Compound; Space group; Case; Functional; Remark; Result
AlH2(CH3) on the θ-CuAl2(101) surface terminated by Al and Cu; -; -; RPBE//rev-vdW-DF2; the same calculation in rev-vdW-DF2 missed its lab check on binding energies; "harmonic Gibbs free energy of adsorption at 10 Pa and 200 °C 0.16 eV; harmonic Gibbs free energy of adsorption at 10 Pa and 300 °C 0.42 eV; harmonic Gibbs free energy of adsorption at 10 Pa and 400 °C 0.68 eV"
amorphous In-Ga-Zn oxide (In:Ga:Zn = 2:1:3); -; "Zn atom (bonded to 4 O; 3.54 Å from the defect) at an O vacancy (charge +2; the missing O was bonded to 2 Ga and 2 Zn; nearest metals Ga at 2.1 Å, Zn at 2.2 Å, Zn at 2.4 Å, Ga at 2.4 Å and Zn at 3.2 Å)"; r²SCAN; "such values missed their lab check; a learned potential made the glass"; "nuclear quadrupole coupling constant C_Q of ⁶⁷Zn -26.4 MHz; EFG asymmetry parameter η 0.77"
hydroxylated β-Ga2O3(010), with 5.8 terminal OH and 5.8 bridging OH per nm²; -; reaction OH* + H2S → SH* + H2O (surface group's replacement), 1.37 nm² cell; HSE06-D3(BJ)//r2SCAN+rVV10; not checked against measurements; "pre-reaction adsorption energy, negative when bound -0.59 eV; reaction energy ΔE, separated reactants → separated products -0.31 eV; reaction energy ΔE, separated reactants → adsorbed products (before desorption) -0.72 eV; desorption energy of the gas-phase product 0.41 eV"
gaseous GaMe(SH); -; name: methyl(sulfanyl)gallium; binary-encounter-Bethe (BEB) theory on G0W0 levels//ωB97X-D3(BJ); this method missed its lab check; peak total electron-impact ionisation cross-section 11.1 Å²
hexagonal La2O3; P-3m1, no. 164; nearest-neighbor N_O–H_i pair, q = +1, S = 1/2, 6-fold coordinated O site with a mean La–O distance of 2.73 Å, approximate C1 symmetry; HSE; this charge is never the stable one; "summed spin population Σρ(H) 0.06 electrons; summed spin population Σρ(La) 0.03 electrons; summed spin population Σρ(N) 0.80 electrons; summed spin population Σρ(O) 0.12 electrons"
amorphous HfO2 with 6.7 OH per nm²; -; "surface O atom (bonded to 2 Hf; accepting an H bond from N; 1.3 Å below the adsorbate-free surface's top heavy atom) beside reacted Al(NMe2)3 (turned into C6H19AlN3 (with H from the slab, on Hf and O)), coverage 0.84 per nm²"; r2SCAN on r2SCAN+rVV10 geometries; "one small patch, and a learned potential made the glass; other products may be lower"; "ground-state partial charge on O from Bader analysis -1.28 e; atoms-in-molecules (AIM) charge on O with the core vacancy present and its charge counted -0.77 e"
amorphous oxide of In and Zn in the atomic ratio 1:1; -; "O atom (bonded to 2 In and 1 Zn; 3.48 Å from the defect) at an O vacancy (charge 0; the missing O was bonded to 1 In and 3 Zn; nearest metals In at 1.5 Å, Zn at 1.9 Å, Zn at 2.2 Å, Zn at 2.9 Å and Zn at 3.3 Å)"; LAK on r2SCAN geometries; "such values missed their lab check; a learned potential made the glass"; ¹⁷O quadrupole coupling constant (C_Q) 4.68 MHz
amorphous In-Ga-Zn oxide (In:Ga:Zn = 3:1:1); -; 42 In atoms, defect-free, quenched sample 5; r²SCAN; "not checked against measurements; a learned potential made the glass"; "initial-state ΔBE(In 1s), avg. of the 19 atoms bonded to 5 O vs. avg. of all In 0.07 eV; initial-state ΔBE(In 1s), avg. of the 21 atoms bonded to 6 O vs. avg. of all In -0.06 eV"
homogeneous gas reaction WF6 + SiHCl → W(SiHClF)F5 (bond insertion); -; -; PW6B95-D3(BJ)//ωB97X-D3(BJ); the same calculation in ωB97M-V missed its lab check on transition metals' reaction enthalpies; ΔH of reaction at 298 K -166.5 kJ mol⁻¹
a single Os adatom on bare θ-TaN(0001), ending in Ta; -; -; RPBE; the same calculation in r2SCAN+rVV10 missed its lab check on barriers; activation energy for adatom hopping along the easiest direction 0.488 eV
GaN; -; nearest-neighbor Sn_Ga–V_N pair, charge +1, spin 1/2, about C1 symmetry, nucleus: Ga with 4 N at 1.93 to 1.95 Å, 3.13 Å from the atom with the most spin; HSE; the isotropic part lacks core polarization; "⁶⁹Ga isotropic hyperfine coupling 50.8 MHz; axial hyperfine coupling constant b of ⁶⁹Ga (with A∥ = a + 2b) 2.69 MHz"
TiN; Fm-3m, no. 225; vacancy-assisted calcium migration, Ti-site substitutional–vacancy pair, vacancy also on the Ti site; r²SCAN; not checked against measurements; Eb(solute–vacancy), with Eb > 0 for attraction 0.02 eV
Si2N2O; Cmc21; F on O's site, net spin 1 μB at charge 0 and 0 μB at charge -1, in a metastable form at charge 0; HSE; "one charge is never the lowest (negative U); it has rearranged away from the named sites; such values missed their lab check"; "reorganisation energy λ for q = 0, starting at the q = -1 equilibrium geometry 2.05 eV; reorganisation energy λ for q = -1, starting at the q = 0 equilibrium geometry 3.22 eV"
CH2OH* on Al-terminated Ni2Al3(10-11); -; -; r2SCAN+rVV10//rev-vdW-DF2; the same calculation in rev-vdW-DF2 missed its lab check; formation energy w.r.t. CH4(g) + H2O(g) + H2(g) 0.15 eV
amorphous Ga-Zn oxide (Ga:Zn = 1:1); -; "Ga atom (bonded to 4 O; 3.05 Å from the defect) at interstitial H (charge -1; as H on metal; nearest metals Zn at 1.7 Å, Zn at 1.8 Å, Ga at 3.0 Å, Ga at 3.1 Å and Ga at 3.1 Å)"; r²SCAN; "not checked against measurements; a learned potential made the glass; usually not the lowest form at this charge; without the cell's charged background, about 0.2 eV higher per unit of positive charge; with the core hole its sign may differ"; "initial-state contribution to the Ga 1s binding energy shift from the average over Ga atoms in the defect-free film -0.29 eV; defect-induced initial-state shift in the Ga 1s binding energy of the same atom -0.27 eV"
stibnite Sb2S3; -; Ta_i; r2SCAN+rVV10 with HSE06 band edges; "a lower state may be missing; spin-orbit coupling matters here, and is left out; less sure for a partly filled d or f shell; an unsure finite-size correction"; "transition level (5+/3+) above Ev 1.01 eV; transition level (5+/3+) below Ec 0.81 eV"
bare Co(0001) surface; -; ordered monolayer of the sulfonic acid C10H5F17O3S (R-SO3H → RSO3* + ½ H2, R = 1H,1H,2H,2H-perfluorodecyl), areal density 3.81 nm⁻², 2-molecule supercell; rev-vdW-DF2; -; "number of gauche dihedrals in the tail chains 0 per cell; mean molecule–substrate bond count 3 per molecule; average O–Co bond length (molecule–surface) 2.13 angstrom"
cubic yttrium oxide; -; substitutional Mn on the Y site, charge +1, spin 3/2, on the Y site with 6 O at a mean 2.28 Å, about S6 symmetry, nucleus: Mn with 6 O at 1.99 to 2.00 Å, part of the defect and with the most spin; HSE; -; "site spin magnetisation (Voronoi-cell integration) 3.188 electrons; s-orbital spin population in the atom's PAW sphere 0.021 electrons; atomic p spin population ρp (PAW sphere) 0.031 electrons; atomic d spin population ρd (PAW sphere) 3.126 electrons"
Al3Sc; Pm-3m, no. 221; Cl randomly substituted for Al, concentration 4% on the aluminum sublattice, 2.9 per 100 sites overall; GGA-PBEsol; -; N(EF) 0.36 states/(eV atom)
alpha-Al2O3; R-3c, no. 167; nearest-neighbor Zn_Al–H_i pair, charge -1, spin 1/2, about C3 symmetry, nucleus: O with 4 Al at 1.82 to 2.03 Å, 4.27 Å from the atom with the most spin, mean of 3 alike; r2SCAN on HSE06 geometries; this charge is never the stable one; "electric quadrupole interaction constant eQV_zz/h of O-17 2.10 MHz; site spin magnetisation (Voronoi-cell integration) 0.003 electrons"
16-formula-unit cell of α-PbO2-phase TiO2 containing 1 In and 1 V in place of Ti atoms; -; most stable arrangement identified, cell fully relaxed at 0 GPa; r2SCAN+rVV10; "this method missed its lab check; these methods wrongly put other TiO2 phases below rutile; the α-PbO2-type cell's phonons weren't tested"; E − E_rutile -39.2 meV per formula unit
second transition state in the aqueous cleavage of the Ge-Ge bond of Ge(GeH3)2(OH)-GeH3 (a cluster model of germanium) by HF with H3O⁺; -; "3 further explicit waters, etchant at 1 mol/L, its parts already together, associative path; at this point: Ge-Ge breaks"; B3LYP-D4/C-PCM; -; "distance between the central Ge and the leaving Ge 3.402 angstrom; magnitude of the imaginary frequency ν‡ 33 cm-1"
amorphous In-Zn oxide (In:Zn = 1:3); -; "O atom (bonded to 5 Zn; 2.96 Å from the defect) at interstitial H (charge -1; as H on metal; nearest metals Zn at 1.5 Å, Zn at 1.8 Å, Zn at 2.1 Å, Zn at 2.7 Å and Zn at 3.1 Å)"; r²SCAN; "not checked against measurements; a learned potential made the glass; usually not the lowest form at this charge; without the cell's charged background, about 0.2 eV higher per unit of positive charge; with the core hole its sign may differ"; "initial-state contribution to the O 1s binding energy shift from the average over O atoms in the defect-free film -0.02 eV; defect-induced initial-state shift in the O 1s binding energy of the same atom 0.04 eV"
α-quartz GeO2; P3_121, no. 152; nearest-neighbor Si_Ge–Y_Ge pair, charge -1, C1 symmetry, local vibrational mode: the 4th highest of 7, in a phonon gap; r²SCAN; "its lab check passed, but had no case like this; the structure may be metastable in r2SCAN; may lie within the host's longitudinal optical band"; Δω_harm (²⁸Si→³⁰Si at defect Si) -6.2 cm-1
Si; -; nearest-neighbor C_Si–Te_Si pair, charge +1, spin 1/2, about C3v symmetry, nucleus: C with 3 Si at 1.92 Å, part of the defect and with the most spin; DD-PBE0 on HSE06 geometries; "sensitive to the k-mesh; rough, as it's sensitive to the k-mesh"; "carbon-13 contact hyperfine coupling 63.4 MHz; anisotropic ¹³C HFC A_aniso (A∥ = A_iso + 2A_aniso) 46.7 MHz"
Cu3Pd; Pm-3m, no. 221; brittle cleavage parallel to the (100) crystallographic plane, L1₂, split between a pure Cu plane and a mixed Cu+Pd plane 1.84 Å apart; r²SCAN; -; "energy per unit area to pull the two half-crystals rigidly apart by 0.15 Å 0.097 J/m^2; energy per unit area to pull the two half-crystals rigidly apart by 0.3 Å 0.335 J/m^2; energy per unit area to pull the two half-crystals rigidly apart by 0.45 Å 0.655 J/m^2; energy per unit area to pull the two half-crystals rigidly apart by 0.6 Å 1.004 J/m^2; energy per unit area to pull the two half-crystals rigidly apart by 0.8 Å 1.462 J/m^2; energy per unit area to pull the two half-crystals rigidly apart by 1.05 Å 1.969 J/m^2"
Nb3Al; Pm-3n, no. 223; freestanding NW (wire axis ∥ [110], D = 0.92 nm), 28 atoms per unit cell, composition Al7Nb21; PBEsol on rescaled r2SCAN geometries; functionals differ widely on its moments; N(EF) 0.977 states/(eV atom)
silicon cluster Si(SiH3)F2-H: Si-H cleavage by aqueous OH⁻ with N(CH3)4⁺; -; 3 extra explicit H2O, [preassociated etchant] = 1 M, associative mechanism; r2SCAN-D4/SMD//B3LYP-D4; "this method missed its lab check; no saddle was found, so a constrained structure stands in for it; in ωB97M-V/SMD it lies below a neighboring minimum, so is no barrier from that side"; Gibbs free energy of TS2 (Si–H bond cleavage) relative to the separated reactants at 25 °C -8.5 kJ mol⁻¹
InGaZnO4; -; recoiling O atom, layered, Ga/Zn-ordered structure, axes b < a < c, bonded to 3 In and 1 Zn, 182-atom cell at 0 K, kicked about 3° off [010], 43° from pointing at a bonded neighbour, on a line that passes 0.2 Å from the O atom 3.3 Å ahead, one trajectory after a recoil of 14.3 eV; HSE06 on r2SCAN geometries; "not checked against measurements; may be off, as a trajectory didn't conserve energy well; may depend on the k-points and the cell's size"; excess potential energy ΔE_pot over the pristine lattice at the trajectory's highest-energy snapshot 11.71 eV
O diffusing outward at the Ru(10-11) surface; -; subsurface (up to 2.15 Å deep) → surface, most stable site of each, for the weakest-bound O at 15.1 atoms/nm² (10/cell), others still adsorbed; BEEF-vdW on rescaled rev-vdW-DF2 geometries; "not checked against measurements; a lower route may have been missed; the highest saddle may be that of a move along the surface"; overall energy barrier without zero-point correction 1.22 eV
non-crystalline In–Ga–Zn oxide with [In]:[Ga]:[Zn] = 4:1:1; -; hydroxyl's O at an O vacancy holding two H (charge +2); LAK ΔSCF on r2SCAN geometries; "a learned potential made the glass; without the cell's charged background, about 0.2 eV higher per unit of positive charge; some sites aren't minima in HSE06; some sites include a lasting rearrangement of the glass"; "average O 1s binding energy shift of 7 sites with respect to the O average in the defect-free film 1.77 eV; O 1s chemical shift with respect to the average O 1s binding energy in the defect-free film, lowest of 7 sites 1.38 eV; Eb(O 1s, highest of 7 sites) − Eb(O 1s, defect-free film mean) 2.18 eV"
a single H adatom on W(100); -; -; transition-state theory on RPBE with r2SCAN+rVV10's prefactor; the same calculation in r2SCAN+rVV10 missed its lab check on barriers; "single-path hopping rate in the second most favorable direction at 25 °C 1500 s⁻¹; single-path hopping rate in the second most favorable direction at 100 °C 170000 s⁻¹; single-path hopping rate in the second most favorable direction at 250 °C 3.9e+07 s⁻¹; single-path hopping rate in the second most favorable direction at 400 °C 8.3e+08 s⁻¹"